Relaxed structures from a DFT study of Sn on C's site next to interstitial C in C (Fd-3m)

They can include metastable forms, forms that only their symmetry keeps from distorting, and reference structures, such as a clean host or a free molecule. Many lattices were held, and may come from another functional. Learned potentials proposed many of the starting structures, and made any amorphous part.

A supercell with the defect (96 C and 1 Sn atoms, charge +1, net moment 1 μB), relaxed in r2SCAN:
97
Lattice="-7.1196 3.5598 3.5598 -7.1196 -5.3397 1.7799 0 1.7799 8.8994" pbc="T T T"
C -2.249 -0.445 1.334
C -4.025 -2.246 1.366
C -4.793 -3.315 2.23
C -3.131 -1.341 2.223
C -1.358 0.419 2.229
C -4.892 0.534 2.165
C -5.915 -1.537 2.962
C -7.585 -4.063 3.114
C -7.643 -0.334 3.092
C -3.963 -0.295 3.056
C -5.791 1.381 3.098
C -2.196 1.352 3.107
C -5.632 -2.777 3.274
C -5.077 -0.855 3.801
C -10.22 -3.116 3.983
C -8.438 -1.328 3.971
C -6.731 0.548 3.997
C -3.085 0.503 4
C -8.485 2.248 4.01
C -4.889 2.229 3.998
C -6.689 -3.308 4.089
Sn -4.115 -2.241 4.774
C -11.099 -2.259 4.867
C -7.525 -2.237 4.873
C -9.318 -0.466 4.875
C -2.191 -0.395 4.907
C -5.831 -0.294 4.921
C -7.58 1.376 4.879
C -3.991 1.359 4.899
C -5.782 3.093 4.9
C -10.172 -1.439 5.736
C -8.417 0.441 5.74
C -8.416 -3.126 5.779
C -13.803 -1.366 5.785
C -6.658 -1.334 5.771
C -4.898 0.501 5.811
C -1.32 0.486 5.792
C -6.688 2.224 5.792
C -3.097 2.22 5.791
C -3 -1.154 5.918
C -11.012 -0.624 6.605
C -9.299 1.291 6.618
C -7.552 -4.007 6.69
C -9.292 -2.268 6.664
C -5.827 -2.249 6.734
C -7.542 -0.455 6.662
C -4 -0.386 6.722
C -2.225 1.349 6.69
C -5.787 1.352 6.694
C -7.595 3.079 6.684
C -10.043 0.219 7.364
C -6.695 -3.114 7.613
C -11.995 -1.412 7.586
C -8.401 -1.38 7.567
C -4.897 -1.335 7.581
C -6.674 0.44 7.564
C -3.139 0.493 7.608
C -8.471 2.198 7.558
C -4.904 2.222 7.587
C -6.72 3.919 7.601
C -9.293 -0.505 8.421
C -7.574 1.333 8.44
C -11.11 -2.256 8.469
C -7.553 -2.242 8.486
C -12.97 -0.606 8.55
C -5.786 -0.446 8.465
C -0.46 1.335 8.456
C -4.018 1.35 8.483
C -5.797 3.104 8.46
C -10.234 -1.349 9.344
C -8.474 0.445 9.318
C -6.693 2.262 9.307
C -8.462 -3.104 9.363
C -6.663 -1.329 9.368
C -4.924 0.447 9.362
C -3.128 2.237 9.353
C -12.209 0.241 9.541
C -5.78 -2.279 10.231
C -9.343 -2.222 10.244
C -7.585 -0.416 10.22
C -9.343 1.366 10.248
C -5.818 1.425 10.157
C -7.574 3.146 10.227
C -3.996 3.141 10.216
C -11.142 -0.487 10.275
C -6.837 0.664 10.982
C -12.014 -1.355 11.144
C -8.448 -1.327 11.132
C -10.244 0.452 11.125
C -8.501 2.294 11.139
C -6.686 4.025 11.121
C -12.902 -0.449 12.019
C -9.333 -0.437 12.003
C -11.125 1.335 12.021
C -9.381 3.151 12.026
C -12.006 0.422 12.896
C -10.242 2.223 12.912

A supercell with the defect (96 C and 1 Sn atoms, charge +1, net moment 1 μB), relaxed in HSE06:
97
Lattice="-7.1196 3.5598 3.5598 -7.1196 -5.3397 1.7799 0 1.7799 8.8994" pbc="T T T"
C -2.248 -0.445 1.334
C -4.024 -2.244 1.367
C -4.79 -3.309 2.234
C -3.127 -1.34 2.223
C -1.358 0.419 2.229
C -4.891 0.531 2.167
C -5.919 -1.536 2.941
C -7.586 -4.062 3.114
C -7.643 -0.333 3.095
C -3.96 -0.3 3.054
C -5.789 1.377 3.099
C -2.197 1.352 3.107
C -5.641 -2.771 3.275
C -5.075 -0.876 3.79
C -10.221 -3.116 3.984
C -8.439 -1.328 3.973
C -6.726 0.541 3.997
C -3.085 0.501 4.001
C -8.482 2.247 4.01
C -4.889 2.228 3.999
C -6.695 -3.305 4.092
Sn -4.1 -2.243 4.79
C -11.1 -2.259 4.868
C -7.528 -2.238 4.874
C -9.319 -0.465 4.876
C -2.188 -0.391 4.908
C -5.83 -0.307 4.919
C -7.578 1.374 4.879
C -3.992 1.357 4.899
C -5.782 3.093 4.9
C -10.174 -1.438 5.737
C -8.416 0.441 5.74
C -8.418 -3.126 5.78
C -13.803 -1.365 5.786
C -6.659 -1.337 5.772
C -4.895 0.496 5.809
C -1.318 0.488 5.791
C -6.687 2.223 5.791
C -3.097 2.22 5.791
C -2.996 -1.148 5.921
C -11.014 -0.623 6.608
C -9.298 1.292 6.617
C -7.551 -4.005 6.689
C -9.294 -2.268 6.666
C -5.828 -2.248 6.734
C -7.543 -0.455 6.663
C -3.999 -0.382 6.726
C -5.787 1.35 6.692
C -2.224 1.35 6.691
C -7.594 3.079 6.683
C -10.044 0.219 7.362
C -6.694 -3.114 7.613
C -11.996 -1.409 7.585
C -8.402 -1.38 7.567
C -4.896 -1.334 7.581
C -6.674 0.44 7.564
C -3.139 0.495 7.609
C -8.471 2.2 7.558
C -4.904 2.222 7.586
C -6.721 3.92 7.6
C -9.294 -0.506 8.421
C -7.574 1.334 8.44
C -11.11 -2.256 8.469
C -7.553 -2.241 8.486
C -12.97 -0.605 8.547
C -5.787 -0.445 8.465
C -0.459 1.335 8.457
C -4.018 1.352 8.484
C -5.796 3.105 8.459
C -10.234 -1.349 9.344
C -8.476 0.446 9.316
C -6.694 2.264 9.306
C -8.462 -3.105 9.363
C -6.664 -1.328 9.368
C -4.924 0.448 9.362
C -3.127 2.237 9.353
C -12.212 0.24 9.539
C -5.78 -2.275 10.234
C -9.343 -2.222 10.244
C -7.59 -0.415 10.216
C -5.818 1.427 10.156
C -7.574 3.147 10.228
C -3.996 3.14 10.217
C -11.142 -0.488 10.276
C -9.34 1.369 10.251
C -6.848 0.668 10.975
C -12.015 -1.355 11.144
C -8.45 -1.327 11.131
C -10.244 0.453 11.125
C -8.5 2.294 11.14
C -6.685 4.024 11.122
C -12.901 -0.449 12.02
C -9.335 -0.437 12.004
C -11.125 1.335 12.021
C -9.381 3.152 12.027
C -12.006 0.423 12.898
C -10.241 2.224 12.913

A supercell with the defect (96 C and 1 Sn atoms, charge +1, net moment 1 μB), relaxed in PBEsol:
97
Lattice="-7.1196 3.5598 3.5598 -7.1196 -5.3397 1.7799 0 1.7799 8.8994" pbc="T T T"
C -2.251 -0.447 1.332
C -4.025 -2.243 1.369
C -4.794 -3.311 2.234
C -3.128 -1.337 2.224
C -1.365 0.413 2.227
C -4.886 0.54 2.162
C -5.889 -1.54 2.957
C -3.949 -0.274 3.046
C -7.6 -4.072 3.112
C -7.638 -0.335 3.106
C -5.79 1.38 3.097
C -2.194 1.356 3.106
C -5.651 -2.792 3.285
C -5.045 -0.839 3.793
C -10.22 -3.114 3.982
C -8.44 -1.328 3.976
C -6.727 0.546 3.999
C -3.079 0.51 4
C -8.485 2.248 4.009
C -4.889 2.229 3.998
C -6.722 -3.313 4.078
Sn -4.117 -2.238 4.773
C -11.1 -2.258 4.866
C -7.531 -2.238 4.872
C -9.32 -0.465 4.877
C -2.19 -0.394 4.906
C -5.828 -0.297 4.915
C -7.58 1.377 4.879
C -3.99 1.36 4.899
C -5.783 3.094 4.9
C -10.173 -1.439 5.736
C -8.417 0.441 5.741
C -8.417 -3.124 5.779
C -13.806 -1.367 5.785
C -6.656 -1.336 5.766
C -4.894 0.499 5.809
C -1.32 0.486 5.792
C -6.688 2.224 5.792
C -3.097 2.222 5.792
C -2.993 -1.154 5.922
C -11.015 -0.624 6.609
C -9.299 1.293 6.619
C -7.552 -4.006 6.689
C -9.293 -2.267 6.667
C -5.829 -2.245 6.732
C -7.542 -0.455 6.661
C -4 -0.387 6.723
C -2.225 1.348 6.691
C -5.788 1.351 6.693
C -7.597 3.077 6.683
C -10.041 0.218 7.363
C -6.696 -3.113 7.612
C -11.998 -1.408 7.584
C -8.401 -1.38 7.566
C -4.897 -1.334 7.58
C -6.674 0.439 7.564
C -3.138 0.492 7.608
C -8.472 2.198 7.56
C -4.904 2.221 7.586
C -6.725 3.918 7.601
C -9.293 -0.505 8.424
C -7.574 1.331 8.443
C -11.111 -2.255 8.469
C -7.553 -2.241 8.487
C -12.974 -0.605 8.543
C -5.787 -0.446 8.466
C -0.461 1.334 8.455
C -4.018 1.35 8.483
C -5.795 3.103 8.461
C -10.235 -1.347 9.342
C -8.474 0.444 9.321
C -6.696 2.257 9.312
C -8.463 -3.105 9.362
C -6.663 -1.33 9.37
C -4.921 0.445 9.363
C -3.129 2.237 9.351
C -12.216 0.242 9.538
C -5.78 -2.276 10.232
C -9.346 -2.222 10.242
C -7.585 -0.422 10.223
C -5.806 1.422 10.164
C -7.574 3.143 10.23
C -3.995 3.146 10.21
C -11.141 -0.484 10.27
C -9.339 1.364 10.251
C -6.839 0.654 10.996
C -12.015 -1.352 11.141
C -8.454 -1.332 11.131
C -10.244 0.453 11.123
C -8.497 2.29 11.141
C -6.686 4.024 11.12
C -12.902 -0.449 12.017
C -9.335 -0.436 12.002
C -11.126 1.335 12.021
C -9.38 3.15 12.028
C -12.007 0.422 12.896
C -10.242 2.223 12.915

A supercell with the defect (96 C and 1 Sn atoms, charge +1, net moment 1 μB), relaxed in RPBE:
97
Lattice="-7.1196 3.5598 3.5598 -7.1196 -5.3397 1.7799 0 1.7799 8.8994" pbc="T T T"
C -2.251 -0.447 1.333
C -4.025 -2.243 1.369
C -4.794 -3.311 2.234
C -3.128 -1.337 2.224
C -1.364 0.414 2.227
C -4.887 0.539 2.162
C -5.892 -1.539 2.955
C -3.95 -0.277 3.047
C -7.598 -4.071 3.112
C -7.639 -0.336 3.104
C -5.79 1.38 3.097
C -2.194 1.355 3.106
C -5.648 -2.789 3.286
C -5.05 -0.84 3.792
C -10.22 -3.114 3.982
C -8.44 -1.328 3.975
C -6.728 0.545 3.998
C -3.079 0.509 4
C -8.485 2.247 4.009
C -4.889 2.229 3.998
C -6.718 -3.312 4.08
Sn -4.116 -2.238 4.773
C -11.1 -2.258 4.866
C -7.53 -2.238 4.872
C -9.32 -0.465 4.877
C -2.19 -0.394 4.906
C -5.828 -0.298 4.917
C -7.58 1.377 4.879
C -3.99 1.36 4.899
C -5.783 3.094 4.9
C -10.172 -1.439 5.736
C -8.417 0.441 5.741
C -8.417 -3.124 5.779
C -13.806 -1.366 5.785
C -6.656 -1.337 5.767
C -4.895 0.499 5.81
C -1.32 0.486 5.792
C -6.688 2.224 5.792
C -3.097 2.222 5.792
C -2.994 -1.154 5.922
C -11.014 -0.624 6.608
C -9.299 1.293 6.619
C -7.552 -4.006 6.689
C -9.293 -2.267 6.666
C -5.828 -2.245 6.733
C -7.542 -0.455 6.661
C -4 -0.387 6.723
C -2.225 1.349 6.691
C -5.788 1.351 6.693
C -7.597 3.077 6.683
C -10.04 0.217 7.363
C -6.696 -3.113 7.612
C -11.997 -1.408 7.584
C -8.4 -1.38 7.566
C -4.897 -1.334 7.58
C -6.674 0.439 7.564
C -3.138 0.493 7.608
C -8.472 2.198 7.56
C -4.904 2.221 7.586
C -6.724 3.918 7.601
C -9.293 -0.505 8.424
C -7.574 1.331 8.442
C -11.111 -2.255 8.469
C -7.553 -2.242 8.487
C -12.974 -0.605 8.544
C -5.787 -0.446 8.466
C -0.46 1.334 8.455
C -4.018 1.35 8.483
C -5.796 3.103 8.461
C -10.235 -1.347 9.343
C -8.474 0.444 9.321
C -6.696 2.258 9.311
C -8.463 -3.105 9.363
C -6.663 -1.33 9.37
C -4.922 0.446 9.363
C -3.128 2.237 9.351
C -12.216 0.241 9.54
C -5.78 -2.276 10.232
C -9.345 -2.222 10.242
C -7.585 -0.421 10.222
C -5.808 1.422 10.162
C -7.574 3.144 10.229
C -3.994 3.145 10.211
C -11.141 -0.484 10.271
C -9.34 1.364 10.251
C -6.84 0.655 10.992
C -12.015 -1.352 11.141
C -8.453 -1.331 11.131
C -10.244 0.453 11.124
C -8.498 2.291 11.141
C -6.686 4.024 11.12
C -12.902 -0.449 12.018
C -9.335 -0.436 12.002
C -11.125 1.335 12.021
C -9.38 3.15 12.028
C -12.007 0.422 12.896
C -10.242 2.223 12.915
